Computed values

When cubic Hf2MoAu in No. 225 is calculated with GGA-PBEsol, the incompressibility is 173 GPa.
When SnGe4 in C2/m is calculated with HSE06 hybrid DFT, the formation energy is 0.04 eV atom⁻¹.
When tetragonal SrAuCuSi2 in No. 119 (-0.8% strain applied along the [001] axis) is calculated with r2SCAN meta-GGA, the density of states within about 0.2 eV of the Fermi energy is 0.299 states/eV per atom, the total energy per atom referenced to zero strain is 0.459 meV per atom and the axial stress under uniaxial loading (tensile positive) is -1.029 GPa.
We ran r2SCAN meta-GGA on Pt2CuIn in Fm-3m and found that its density of states within about 0.2 eV of the Fermi energy is 0.420 states/eV per atom, its Fermi velocity averaged over the Fermi surface is 7.832 10⁵ m/s, its direction-averaged Drude plasma frequency is 7.268 eV, its bulk resistivity × MFP, directional mean is 8.376 10⁻¹⁶ Ω m² and its total energy with respect to the I4/mmm structure is 79.05 meV per atom.
When monoclinic Au4SnSiBi4 in No. 6 is calculated with PET-OMAD-S (machine-learned potential), the shear sound speed (polycrystalline) is 0.876 km s⁻¹ and the Debye temperature from elastic constants is 101.4 K.
We ran HSE06 hybrid DFT on orthorhombic ScTiNO2 in No. 24 and found that its theoretical min. direct gap is 2.924 eV.
When MoIrSi in Imma is calculated with r²SCAN+SOC, the density of states within about 0.2 eV of the Fermi energy is 0.522 states/eV per atom.
When La2TiNbGe2 in P-4m2 is calculated with HSE06 hybrid DFT, the density of states within about 0.2 eV of the Fermi energy is 0.588 states/eV per atom, the VRH shear modulus G is 31.97 GPa, the E_Hill is 79.91 GPa, the elastic modulus C11 is 117.2 GPa, the elastic modulus C12 is 71.62 GPa and the elastic modulus C13 is 27.29 GPa.
When monoclinic ZnBi2F8 in No. 12 is calculated with SevenNet-l3i5 (machine-learned potential), the lowest zone-centre optic mode frequency (negative when imaginary) is 68.76 cm-1.
When RbBrF6 in R-3m is calculated with r2SCAN meta-GGA, the theoretical min. direct gap is 4.267 eV.
When tetragonal LaSc4 in No. 139 (+2.4% strain applied along the [001] axis) is calculated with DFT-LDA, the volume is 25.1 A^3/atom.
We ran r2SCAN meta-GGA on tetragonal LiBiOSe in No. 129 and found that its lowest zone-centre optic mode frequency (negative when imaginary) is 27.12 cm-1, its direction-averaged optical dielectric constant is 7.790 and its static refractive index n(0) averaged over directions is 2.791.
When monoclinic Rb4AuHCl2 in No. 10 is calculated with r²SCAN+D3(BJ)-ATM, the static relative permittivity is 6.7.
We ran HISS on RuPdZnGa in Pmmm and found that its theoretical E_g is 0.00 eV.
We ran HSE06 hybrid DFT on triclinic CsZnSbBrCl5 in No. 1 (remark: doubtful: it includes the strain energy of another functional's geometry) and found that its mixing energy relative to CsZnSbCl6 and CsZnSbBr6 in the P312 structure is -1.416 meV per atom.
We ran GGA-PBEsol on SrAu2In5 in C2/m and found that its density of states within about 0.2 eV of the Fermi energy is 0.345 states/eV per atom, its VRH shear modulus G is 22.26 GPa, its E_Hill is 59.37 GPa, its ν_H is 0.334, its longitudinal wave speed c_L in a polycrystal is 3.144 km s⁻¹ and its shear sound speed (polycrystalline) is 1.571 km s⁻¹.